Calculated properties

Within revTPSS, WMoSiGe₃ (space group No. 38) is found to have a power reflection coefficient at 589 nm of 56.93 %, a real refractive index (589 nm) of 5.993, an extinction coefficient k at 589 nm of 2.599, a real refractive index (193 nm) of 2.289 and an extinction coefficient k at 193 nm of 4.055.
La3Au2Ag3 (space group P-62m) was studied in HSE06 (remark: doubtful: it includes the strain energy of another functional's geometry), where its enthalpy of formation equals -0.52 eV/atom.
Within r2SCAN, the (001) PdAu₂Cu₂Zn₂ surface (space group No. 12) (12.5 Å thick layer) is found to have a surface energy σ of 1.37 J m⁻².
A nanosheet of VTeI (space group No. 11) (1L) was studied in PET-OMat-S+D3(BJ) (machine-learned potential), where its cleavage energy Ecl equals 0.41 J m⁻².
Sn-site Bi (site 2 of 2) in CdSn₃Se₄ (space group No. 123) (on 1 of 12 sublattice sites) was studied in HSE06, where its electronic density of states near the Fermi level (within about 0.4 eV) equals 0.161 states/eV per atom.
Within PBEsol, Fe-site Cu in FeCo₅ (space group No. 189) (on 1 of 6 sublattice sites) (remark: doubtful) is found to have a substitution energy of 0.13 eV.
ZrTiNi₂InSb (space group No. 43) was studied in PET-OMat-S (machine-learned potential), where its enthalpy of formation equals -0.52 eV/atom.
Al-site In in La₃Al₂O₇ (space group No. 139) (on 1 of 8 sublattice sites) was studied in BEEF-vdW (remark: doubtful: it includes the strain energy of another functional's geometry), where its substitution energy equals 5.36 eV.
the (100) In₄GeS₃ surface (space group No. 59) (8.3 Å thick layer) was studied in r2SCAN+SOC, where its electronic density of states near the Fermi level (within about 0.2 eV) equals 0.384 states/eV per atom.
Within SevenNet-l3i5 (machine-learned potential), MgLaAu2Zn2 (space group C2/m) is found to have an atomic volume of 21.1 A^3/atom.
Ti6TaAlC4 (space group P-6m2) was studied in SG4, where its electronic density of states near the Fermi level (within about 0.4 eV) equals 0.479 states/eV per atom.
V3Ni (space group Pm-3n) was studied in r2SCAN+rVV10, where its electronic density of states near the Fermi level (within about 0.4 eV) equals 1.272 states/eV per atom.
O-site Cl (4-fold site) in BaCaRu₂O₈ (space group No. 2) (on 1 of 24 sublattice sites) was studied in PBEsol, where its total magnetic moment per cell equals 11 μ_B and its max. atomic spin moment ms equals 0.856 μ_B.
The (010) surface of Nb2C (space group Pnma) (9.2 Å film) was studied in PBEsol, where its surface energy σ equals 3.34 J m⁻².
Te-site Sb (site 1 of 2) in Cd₄HgS₃Te₂ (space group No. 8) (on 1 of 6 sublattice sites) was studied in r2SCAN+D4, where its theoretical energy separation between the highest filled and lowest empty states equals 0.000 eV.
A neutral W antisite on the Ag site (next to 4 Ag, 6 Mo and 2 W) in WMoIrAg (space group No. 25) (32-atom supercell) was studied in PBEsol, where its electronic density of states near the Fermi level (within about 0.4 eV) equals 0.711 states/eV per atom.
the (112̄0) TiAuAl surface (space group No. 194) (8.8 Å thick layer) was studied in EAM (force field), where its surface energy σ equals 0.97 J m⁻².
the (110) Au₂GaSb surface (space group No. 122) (9.6 Å thick layer) was studied in PBEsol, where its mean NN distance equals 2.571 angstrom, its slab thickness d between the centres of the outermost atoms equals 8.897 angstrom and its minimum distance between any two atoms equals 2.498 angstrom.
the (001) Rh₂Sn surface (space group No. 62) (12.0 Å thick layer) was studied in MACE-MPA-0 (machine-learned potential), where its surface energy σ equals 1.49 J m⁻².
Within HSE06+D3(BJ), S-site P in In₆Se₅S (space group No. 156) (on 1 of 4 sublattice sites) is found to have a theoretical max. energy gap near EF of 0.727 eV, a theoretical energy separation between the highest filled and lowest empty states of 0.116 eV, a total magnetic moment per cell of 1 μ_B and a max. atomic spin moment ms of 0.235 μ_B.
Within HISS, the (110) Zr₄NiZn₃ surface (space group No. 123) (9.2 Å thick layer) (remark: doubtful: it includes the strain energy of another functional's geometry) is found to have a surface energy σ of 1.79 J m⁻².
Within r2SCAN, the (001) MgZrCo surface (space group No. 63) (11.9 Å thick layer) is found to have a surface energy σ of 1.68 J m⁻².
The neutral B interstitial in CoNiInSb (space group No. 51) (32-atom supercell) was studied in r2SCAN, where its electronic density of states near the Fermi level (within about 0.4 eV) equals 0.516 states/eV per atom, its spin polarisation near the Fermi level equals -18.44 % and its max. atomic spin moment ms equals 1.258 μ_B.
Within HSE06, a neutral Nb-site vacancy (12-fold site) in Nb₄Ru₅Ir (space group No. 2) (30-atom supercell) is found to have an electronic density of states near the Fermi level (within about 0.4 eV) of 0.478 states/eV per atom.